Calculated properties

rhombohedral AuPt2Sc4Zn [R-3m] by r2SCAN → interband ε2 (3 eV) 5.7, interband ε2 (5 eV) 11
cubic Al4SrY [F-43m] by r2SCAN → interband ε2 (0.5 eV) 85, interband ε2 (0.75 eV) 52, interband ε2 (1 eV) 27, interband ε2 (1.25 eV) 21, interband ε2 (1.5 eV) 19, interband ε2 (2 eV) 25
orthorhombic La2Pd3 [Cmce] by r2SCAN → interband ε2 (3 eV) 16, interband ε2 (5 eV) 8.3
orthorhombic Al3Au3Sr [Pmmn] by r2SCAN → interband ε2 (0.5 eV) 75, interband ε2 (0.75 eV) 68, interband ε2 (1 eV) 55, interband ε2 (1.25 eV) 36, interband ε2 (1.5 eV) 23, interband ε2 (2 eV) 11